r2SCAN+D3(BJ)-ATM+SOC run on TaW₃N₄ (Pmm2), neutral missing tantalum atom, 32-site supercell finished: N(E) within ~0.4 eV of EF = 0.388 states/eV per atom
r2SCAN+SOC run on NbRh (P4/mmm), sodium on the rhodium site, 1 in every 16 substituted finished: N(E) within ~0.4 eV of EF = 0.792 states/eV per atom
MS-B86bl run on BaTi₄S₈ (R3̄m) finished: N(E) within ~0.4 eV of EF = 0.512 states/eV per atom
r²SCAN run on rock-salt ScP (Fm-3m), Se substituting for P, 1 in 27 finished: N(E) within ~0.4 eV of EF = 0.117 states/eV per atom
HSE06 run on CaMgIn (P31m), neutral interstitial argon, 27-site supercell finished: N(E) within ~0.4 eV of EF = 0.400 states/eV per atom
r²SCAN run on Th3P4-type La₃Te₄, neutral interstitial argon, 28-site supercell finished: N(E) within ~0.4 eV of EF = 0.653 states/eV per atom
HSE12s run on 4H(a)-TaSe₂, ruthenium on the tantalum site (site 1 of 3), 1 in every 16 substituted (remark: doubtful: the cells may differ in a second way, such as a distortion that only some of them made, so their differences needn't come from the stated change) finished: N(E) within ~0.4 eV of EF = 0.391 states/eV per atom
r2SCAN+rVV10 run on Co₃Ag₃Cu₂ (R3m), manganese on the copper site (next to 6 Co and 6 Cu), 12.5% Mn-doped finished: N(E) within ~0.4 eV of EF = 0.547 states/eV per atom, spin polarization near the Fermi level = -51.83 %, total magnetic moment per cell = 26.47 μB, largest atomic spin magnetic moment = 3.748 μB
r2SCAN+SOC run on hexagonal WC finished: N(E) within ~0.4 eV of EF = 0.140 states/eV per atom
r²SCAN run on TiIrCo₆ (P4/mmm) (remark: doubtful) finished: N(E) within ~0.4 eV of EF = 0.837 states/eV per atom, spin polarization near the Fermi level = -57.51 %, largest atomic spin magnetic moment = 1.880 μB
MS-PBEl run on TaMo₃S₄Se₄, isolated sheet finished: N(E) within ~0.4 eV of EF = 0.311 states/eV per atom
rVV10 run on V₂S (P4/nmm), neutral missing sulfur atom, 24-site supercell finished: N(E) within ~0.4 eV of EF = 0.815 states/eV per atom